| Crystal | Symmetry | Theory | Density of states N(E) averaged over approximately E$_{F}$ ± 0.2 eV [states/eV per atom] | Spin polarization near the Fermi level [%] | Maximum spin magnetic moment on a single atom [μB] |
|---|---|---|---|---|---|
| F6 Ti1 Y1 | Fm-3m, #225 | revTPSS | 0.909 | 100 | 0.889 |